DFT results

* reaction Ta(CO)* → Ta* + CO* on Si-terminated TaSi2(10-12): rev-vdW-DF2 (remark: this method missed its lab check; the surface itself rearranges) intrinsic activation energy of the surface step, from the adsorbed reactant 1.26 eV
* Zr–N bond-breaking step in wet etching of surface-oxidized zirconium nitride by aqueous H2O2 (Zr(OH)3-NHZr(OH)3 cluster, no O–O scission), 3 additional explicit water molecules, 1 M etchant, pathway in which the metal first binds the incoming group: ωB97M-V/C-PCM//B3LYP-D4 (remark: this method missed its lab check; no saddle was found, so a constrained structure stands in for it; includes the metal's uptake of water; the metal may hold too few waters; forms with a further bridge, which can be much lower, were left out) relative Gibbs energy of TS1 (Zr-O formation, 25 °C, separated reactants taken as zero) -141.9 kJ mol⁻¹, free energy of the Zr–N bond-breaking transition state TS4 relative to the isolated reactants at 25 °C -143.6 kJ mol⁻¹
* AlI3 adsorbed on Al/Rh-terminated RhAl(110) precovered with 2.8 Me-amd per nm², 1.77 nm² cell, Me-amd: N,N'-dimethylacetamidinate: r2SCAN+rVV10//rev-vdW-DF2 (remark: the same calculation in rev-vdW-DF2 missed its lab check on clean surfaces; it may split as it lands) adsorption energy E_ads (negative = bound) -3.00 eV
* AlAs, Hf_Al, charge +1, defect conc. 1E20 cm-3, w/o free-carrier scattering: r2SCAN + T-matrix and Boltzmann transport (remark: this method missed its lab check on dopants that give free carriers; the defect's scattering is probably a little low) avg. phonon-defect relaxation rate 1/τ_def (f = 0.5 THz) 0.10 ns⁻¹, avg. phonon-defect relaxation rate 1/τ_def (f = 1 THz) 2.6 ns⁻¹, avg. phonon-defect relaxation rate 1/τ_def (f = 1.5 THz) 54 ns⁻¹, avg. phonon-defect relaxation rate 1/τ_def (f = 2 THz) 200 ns⁻¹, avg. phonon-defect relaxation rate 1/τ_def (f = 3 THz) 74 ns⁻¹, avg. phonon-defect relaxation rate 1/τ_def (f = 4 THz) 62 ns⁻¹
* α-Al2O3 in R-3c, vacancy of Al next to interstitial H, charge 0, spin 1, about C1 symmetry: DD-PBE0 on HSE06 geometries (remark: the ground state is unsure) total spin-up minus spin-down population of the Al atoms -0.03 electrons, total spin-up minus spin-down population of the H atoms 0.00 electrons, total spin-up minus spin-down population of the O atoms 2.03 electrons
* methylated amorphous SiO2 (a model of SiOCH), with 2.8 Si-CH3 and 1.4 OH per nm², hydridodimethylaluminium adsorbed, 1.45 nm² cell: r2SCAN+rVV10 (remark: not checked against measurements; one patch of a glass that a learned potential made; the slab may have a lower form) molecular E_ads, negative for exothermic adsorption -1.13 eV
* gas-phase reaction SnMe3(iBu) → SnMe3 + iBu: ωB97M(2)//PBE0-D3(BJ) BDE at 298 K 287.0 kJ mol⁻¹
* monoclinic HfO2 in P21/c, Nb on Hf's site, charge -1, spin 1, about C1 symmetry, nucleus: Nb with 7 O at 2.11 to 2.28 Å, part of the defect and with the most spin: DFT-HSE06 (remark: transition-metal guests' couplings missed their lab check; much of the isotropic part may be the PAW potential's error; the PAW potential put a test molecule's isotropic part far off; the orbital term is left out, and may be large) isotropic HFCC of niobium-93 -257 MHz
* reaction between surface-bound H2O and one bromine adatom that leaves HBr and OH adsorbed on the Si-terminated (10-11) face of hexagonal MoSi2: harmonic transition-state theory on r2SCAN+rVV10//rev-vdW-DF2 (remark: the same calculation in rev-vdW-DF2 missed its lab check on barriers) base-10 logarithm of the per-site reverse rate constant in s⁻¹ at 300 °C and unit coverages 10.8
* hydrogen-containing amorphous carbon (36 at.% H, cell formula C96H54), reaction C=C + HF → C(F)-CH of one molecule with one C=C bond, at one 1.34 Å bond picked for a low transition state, with the attacked C bonded to 3 C, and the double bond's other C to 1 H and 2 C at angles of 116° and 128° to the bond: r2SCAN+rVV10 (remark: this method missed its lab check on reaction energies; the glass is a bond-switching model) net reaction energy E_rxn (reference: molecule in vacuum and empty glass matrix, negative values favorable) -0.85 eV
* (0001) face of 4H-SiC with each surface silicon capped by a single OH group, band of the antisymmetric C-H stretch of CH3 bonded to Si (6 modes per cell) at the reacting site after the step O-H* + SiMe3(NMe2) → O-SiMe3* + HNMe2, computational cell 1.0 nm² in area: r2SCAN+rVV10 (remark: an idealized termination; the product may have lower forms) average length of the bonds undergoing the stretching vibration 1.093 Å, bond-parallel Cartesian force constant k∥ between the two bonded atoms 30.3 eV/Å²
* bare (0001)-oriented ruthenium surface, surface Ru atom (bonded to 9 Ru, and to F of the adsorbate; level with the adsorbate-free surface's top heavy atom; one of 8 alike) beside reacted NF3 (split into N (on Ru) and 3 × F (on Ru)), areal coverage of 0.99 per square nanometer: r2SCAN ΔSCF on r2SCAN+rVV10 geometries (remark: its lab check passed, but had no case like this; other products may be lower) ruthenium 3d5/2 electron binding energy below the Fermi level after calibration against a single experimental peak 279.75 eV, Ru 3d5/2 relative binding energy (substrate line set to zero) -0.25 eV, Ru 3d5/2 initial-state shift vs. the substrate line -0.17 eV, relaxation contribution to the Ru 3d5/2 chemical shift with respect to the substrate peak -0.08 eV
* IrSi in Pnma, N_i, most favorable position, N surrounded by 1 Si and 3 Ir atoms: DFT-r2SCAN (remark: rough, from a coarse k-mesh) relaxation volume 8.6 Å^3
* single C dopant replacing a host atom 4.6 Å under the W(100) surface, C does not stay on-site when relaxed: BEEF-vdW on rescaled rev-vdW-DF2 geometries (remark: the same calculation in rev-vdW-DF2 missed its lab check on pure metals) C-on-W formation energy E_form (chemical potentials: gas-phase CH4 − 2 H2 for C, elemental solid for W) 4.34 eV
* Au in Fm-3m, Cl on Au's site: RPBE (remark: not checked against measurements) formation energy above that of the most favorable Cl site 0.00 eV
* decomposition of adsorbed Ta(NH2) to adsorbed Ta(NH) and adsorbed H on the nitrogen-terminated (10-11) face of ε-TaN: rev-vdW-DF2 (remark: this method puts whole depositions too far uphill) energy change of the surface reaction, each species adsorbed on its own -0.97 eV